Simulation summary

derived from HSE06, and from the study of self-trapping (r2SCAN+rVV10, with the carrier's self-interaction removed) gives triclinic K3SbO4 in P-1 a calculated energy gap minus the level depth of the self-trapped hole polaron of 1.67 eV.

derived from HSE06, and from the study of self-trapping (r2SCAN+rVV10, with the carrier's self-interaction removed) gives scheelite-type potassium tetraoxotechnetate(VII) in I41/a a calculated energy gap minus the level depth of the self-trapped hole polaron of 2.80 eV.